Computed values

1. PtCu2Ni4 (P-1, #2): r2SCAN+rVV10 (remark: doubtful: it includes the strain energy of another functional's geometry) E_f -0.01 eV per atom
2. Ga3Al3PSb5 (Pmm2, #25), tellurium at the antimony position (site 4 of 5), 1 in 10: DFT-r2SCAN (remark: doubtful) substitutional energy 0.40 eV
3. HfNbWC3(11-20) (P3m1, #156), 4.7 Å film: DFT-HSE06 vacuum work function 3.94 eV
4. Cu10Sn5Te13I2 (P1, #1), close pair: DFT-HSE06 (remark: doubtful: the average over energy may be far from the value at the Fermi level itself, and can even change the other way) DOS within ~0.4 eV of EF 0.156 states/eV per atom
5. BaAu3Tl3 (Pmmn): TM (remark: doubtful: it includes the strain energy of another functional's geometry) E_f -0.25 eV per atom
6. Sr2CuGe2O7 (P-42_1m, #113): r2SCAN+D3(BJ) volume 14.8 A^3/atom
7. Ca2Pt4Ga3Al (P-4m2, #115), neutral vacant platinum site (site 3 of 3), 30-atom cell: DFT-r2SCAN DOS within ~0.4 eV of EF 0.412 states/eV per atom
8. ZnSnAsSb(010) (Cc, #9), 8.6 Å film: DFT-HSE06 average nearest-neighbor distance 2.555 Å, vertical distance between the film's topmost and bottommost nuclei 7.058 Å, closest atom–atom distance 2.444 Å
9. Li2CaHfF8 (I-4), Zn substituting for Li (site 2 of 2), 1 in 4: r2SCAN+rVV10 net spin magnetisation per cell 1 Bohr magnetons, highest spin moment of any atom 0.271 Bohr magnetons
10. Zr2TiNb3N6 (P3m1), neutral Zr vacancy (site 2 of 2), 48-atom cell: DFT-PBEsol DOS within ~0.4 eV of EF 0.363 states/eV per atom
11. Cs2TaBr4I2 (I4/mmm, #139): DFT-PBEsol E_f -1.37 eV per atom
12. RuPdSb (F-43m, #216): optB86b-vdW DOS within ~0.4 eV of EF 0.611 states/eV per atom